First-principles data

| Formula | Space group | Case | Theory | Result |
|---|---|---|---|---|
| SrPb2F6 | P-3m1 | - | GLLB-SC | calculated bandgap energy 7.67 eV |
| GeSi4C4Sn | Cm | neutral C vacancy (site 1 of 4), 30-atom cell | r2SCAN meta-GGA | avg. 1NN radial relaxation around the defect (+ outward, − inward) -0.066 Å; maximum host-atom displacement 0.228 Å |